DFT results

crystal  space group  case  functional  result
Zr$_{2}$Co$_{2}$Al  Immm  (010) surface, 13.0 Å thick  HSE06  average DOS within approximately ±0.2 eV of the Fermi level 0.480 states/eV per atom
Fe3Pt2Ni  P4/mmm  -  HSE06  average DOS within approximately ±0.2 eV of the Fermi level 0.505 states/eV per atom; near-E$_{F}$ spin polarization -59.43 %; largest on-site spin moment 3.462 μB